First-principles data

| crystal | case | functional | remark | result |
|---|---|---|---|---|
| ZrO2:(Gd,Nb) in the polar Pca2₁ phase, on 12.5% and 12.5% of cation sites respectively | cell and ions relaxed to zero stress, single Zr24Gd4Nb4O64 SQS cell, single-domain state, 1 along the long axis, 3 along P measured from the fluorite phase | hybrid DFT (HSE06) | not checked against measurements; the polar phase is strongly distorted | stiffness tensor element c11 185 GPa; stiffness tensor element c22 349 GPa; stiffness tensor element c33 347 GPa; stiffness tensor element c23 119 GPa; stiffness tensor element c13 42 GPa; stiffness tensor element c12 73 GPa |
| wurtzite-structure Al0.67Sc0.33N with 8.33% of its cation sites occupied by B | single-domain, fully relaxed Al28Sc16B4N48 supercell, one special quasi-random structure | DFT (r2SCAN) | not checked against measurements | stiffness tensor element c11 302 GPa; stiffness tensor element c12 149 GPa; stiffness tensor element c13 122 GPa; stiffness tensor element c33 197 GPa; stiffness tensor element c44 98 GPa |